| crystal | system | theory | remark | favoured charge state with the Fermi energy at the 4H-SiC VBM [e] | stable charge q for a Fermi energy at the 4H-SiC conduction-band edge [e] |
|---|---|---|---|---|---|
| interstitial C near SiO$_{2}$ on the (0001) and (000-1) faces of 4H-SiC | 3.3 Å into the amorphous SiO2 from interface 1, the Si face, (0001), of 4H-SiC against SiO2, bonded to 1 O + 1 Si at charge +2, bonded to 1 O + 2 Si at charge -2 | DFT-r2SCAN | one site in one model; shallow levels aren't counted; includes a wider rearrangement of the stack | 1 | -1 |